Calculated properties

crystal & space group & theory & remark & ΔH_mix relative to Cu₂HgSiTe₄ (I-42m) and Cu₂HgSiS₄ (I-42m) [meV per atom] \\
\hline
Cu₂HgS₃SiTe & Cm & DFT (LDA) & doubtful: it includes the strain energy of another functional's geometry & 30.41 \\